Calculated properties

DFT-PBEsol predicts that a (11-20)-oriented C40 NbSi2 surface (#181) (4.0 Å thick) has a mean density of states in a window of roughly ±0.2 eV centred on E_F of 0.608 states/eV per atom.

vdW-DF-C09 predicts that the (110) surface of V3PtN (C2/m) (10.6 Å film) has a mean density of states in a window of roughly ±0.2 eV centred on E_F of 0.887 states/eV per atom.

DFT-HSE06 gives the W-Pd-Cu compound WPd3Cu2 (#123) a mean density of states in a window of roughly ±0.2 eV centred on E_F of 0.430 states/eV per atom.

DFT-PBEsol gives the (10-11) surface of Au6Cu7 (R-3m) (12.6 Å film) (remark: doubtful) a mean density of states in a window of roughly ±0.2 eV centred on E_F of 0.336 states/eV per atom.

r²SCAN+D3(BJ) gives Rh4Pd (Immm) a mean density of states in a window of roughly ±0.2 eV centred on E_F of 1.382 states/eV per atom.

EV93 predicts that a (101)-oriented rutile-type IrO2 surface (5.2 Å thick) has a mean density of states in a window of roughly ±0.2 eV centred on E_F of 0.594 states/eV per atom.

HISS predicts that the (100) surface of Fe-Co-Pt compound Fe4CoPt3 (#139) (9.4 Å thick) (remark: doubtful: the cells may be in different spin or electronic states, so their differences needn't come from the stated change) has a mean density of states in a window of roughly ±0.2 eV centred on E_F of 0.242 states/eV per atom, a spin polarization near the Fermi level of -12.53 % and a largest local magnetic moment (spin contribution) of 3.600 μ_B.

DFT-HSE06 predicts that the (100) surface of MgMnP (magnesium manganese phosphide) (#129) (3.7 Å thick) has a mean density of states in a window of roughly ±0.2 eV centred on E_F of 0.120 states/eV per atom, a spin polarization near the Fermi level of 90.73 % and a largest local magnetic moment (spin contribution) of 4.176 μ_B.

DFT-r2SCAN gives the (100) surface of Rh-Co compound Rh4Co (#12) (11.4 Å thick) a mean density of states in a window of roughly ±0.2 eV centred on E_F of 1.400 states/eV per atom, a spin polarization near the Fermi level of -6.85 % and a largest local magnetic moment (spin contribution) of 2.180 μ_B.

N12 gives a (111) slab of Ni6Zn2N (nickel zinc nitride) (thickness: approx. 12 Å, indexing: ordered cell, substitution: Cu for outermost Ni) a mean density of states in a window of roughly ±0.2 eV centred on E_F of 0.556 states/eV per atom.

HSE12s predicts that Ca3Zn2Si4 (calcium zinc silicide) (#12) has a mean density of states in a window of roughly ±0.2 eV centred on E_F of 0.218 states/eV per atom.

DFT-r2SCAN predicts that a (001) slab of Sc4TiSb5 (scandium titanium antimonide) (slab thickness ca. 14 Å, Miller indices {100} referred to the underlying cubic lattice) has a mean density of states in a window of roughly ±0.2 eV centred on E_F of 0.313 states/eV per atom.